Calculated properties

Task: estimate the TASK result for a Ge dangling bond (backed by two Si and one Ge) with Sb in place of the Ge near the interface of SiO2 on relaxed Si0.5Ge0.5(001) (depth in Si0.5Ge0.5 = 0.9 Å, relative to interface 1) (remark: one site in one model; shallow levels aren't counted).
Answer: stable charge state for EF from EV to EC in Si0.5Ge0.5 0.00 e

Q: What does TASK give for Ge on Si's site near the interface of pseudomorphic Si0.5Ge0.5 on Si(001) (3.4 Å on the Si side of interface 1, site bonded to 4 Si atoms) (remark: one site in one model; shallow levels aren't counted)?
A: The stable charge state for EF from EV to EC in Si0.5Ge0.5 is 0.00 e.